{"formula": "Cu", "sg": "Fm-3m", "case": "substitutional W-S pair (both on Cu sites), supercell, N_sites = 108", "xc": "DFT-r2SCAN", "remark": "not checked against measurements; the interaction reaches far, so further shells and periodic images may matter; only an order of magnitude, with no vibrational entropy", "log10 of the equilibrium association constant K = [XY]/([X][Y]) in dilute solution at 100 °C (pair and free-solute concentrations per host atom)": 4.1, "log10 of the equilibrium association constant K = [XY]/([X][Y]) in dilute solution at 400 °C (pair and free-solute concentrations per host atom)": 2.9}